{"compound": "Zn3Si2GeP6", "space_group": "C2", "method": "HSE06 hybrid DFT", "mass per unit volume [g/cc]": 3.649, "⟨dNN⟩ [angstrom]": 2.300, "unit-cell parameter a [angstrom]": 12.22, "unit cell dimension b [angstrom]": 5.305, "length of lattice vector c [angstrom]": 7.646, "conventional unit-cell parameter β [deg]": 110.3}
{"compound": "ScLiZnAl", "space_group": "F-43m", "method": "r2SCAN meta-GGA", "mass per unit volume [g/cc]": 3.741, "⟨dNN⟩ [angstrom]": 2.750, "unit-cell parameter a [angstrom]": 6.351, "avg. NN distance at the Li site (8 neighbors) [angstrom]": 2.750}
{"compound": "TaFe2In", "space_group": "Fm-3m", "method": "r2SCAN meta-GGA", "mass per unit volume [g/cc]": 12.07, "⟨dNN⟩ [angstrom]": 2.631, "unit-cell parameter a [angstrom]": 6.075, "avg. NN distance at the Fe site (8 neighbors) [angstrom]": 2.631}
{"compound": "RbNaZn2Sb2", "space_group": "P-3m1", "method": "HSE06 hybrid DFT", "mass per unit volume [g/cc]": 4.463, "⟨dNN⟩ [angstrom]": 2.944, "unit-cell parameter a [angstrom]": 4.537, "avg. NN distance at the Sb site (3 neighbors) [angstrom]": 2.626}
{"compound": "RuPt3", "space_group": "I4/mmm", "method": "r2SCAN meta-GGA", "mass per unit volume [g/cc]": 19.24, "⟨dNN⟩ [angstrom]": 2.753, "unit-cell parameter a [angstrom]": 3.893, "length of lattice vector c [angstrom]": 7.814, "avg. NN distance at the Pt site (12 neighbors) [angstrom]": 2.756}
{"compound": "SrMgO2", "space_group": "P3_121", "method": "r2SCAN meta-GGA", "mass per unit volume [g/cc]": 3.906, "⟨dNN⟩ [angstrom]": 2.070, "unit-cell parameter a [angstrom]": 5.693, "length of lattice vector c [angstrom]": 6.540, "avg. NN distance at the Mg site (4 neighbors) [angstrom]": 1.951}
{"compound": "MgAu2ZnGa", "space_group": "P3m1", "method": "r2SCAN meta-GGA", "mass per unit volume [g/cc]": 10.08, "⟨dNN⟩ [angstrom]": 2.558, "unit-cell parameter a [angstrom]": 4.518, "length of lattice vector c [angstrom]": 5.157, "avg. NN distance at the Ga site (11 neighbors) [angstrom]": 2.923}
{"compound": "Cd3HgTe4", "space_group": "P-43m", "method": "r2SCAN meta-GGA", "mass per unit volume [g/cc]": 6.162, "⟨dNN⟩ [angstrom]": 2.840, "unit-cell parameter a [angstrom]": 6.561, "average nearest-neighbor distance around Cd (CN = 4) [angstrom]": 2.838, "average nearest-neighbor distance around Hg (CN = 4) [angstrom]": 2.849}